Compound	System	Method	Remark	Stable charge state at the VBM of Si0.75Ge0.25 [e]	Stable defect charge state at E_F = E_C of Si0.75Ge0.25 [e]
Ti on Si's site near the interface of HfO2/SiO2 on Si0.75Ge0.25(001) strained to Si	3.2 Å into the Si0.75Ge0.25 from interface 1, the upper (001) face of Si0.75Ge0.25 against SiO2	TASK	one site in one model; shallow levels aren't counted	0.00	-1